Calculated properties

| Crystal | Space group | Theory | Remark | Result |
|---|---|---|---|---|
| Zr2RuPtSb2 | I-42d | r2SCAN | - | r.m.s. amplitude of thermal vibration of Zr along the c-axis at T = 298 K 0.063 angstrom; rms displacement of Zr perpendicular to c at 298 K 0.063 angstrom; r.m.s. amplitude of thermal vibration of Ru along the c-axis at T = 298 K 0.061 angstrom; rms displacement of Ru perpendicular to c at 298 K 0.062 angstrom; r.m.s. amplitude of thermal vibration of Pt along the c-axis at T = 298 K 0.066 angstrom; rms displacement of Pt perpendicular to c at 298 K 0.065 angstrom |
| InGaTe3 | Cc | r2SCAN + SOC | The undoped crystal's own electrons and holes change the coefficient by 10 μV/K or more up to 10¹⁸ per cm³ at 900 K, and the second set's often at heavier doping and lower temperature too. Those values hang on the gap, and on giving electrons and holes the same relaxation time. r2SCAN usually makes a gap too narrow. HSE06 gives these bands a gap of 1.18 eV | undoped thermopower S at 600 K with relaxation time inversely proportional to the DOS 272 uV/K; undoped thermopower S at 900 K with relaxation time inversely proportional to the DOS 121 uV/K |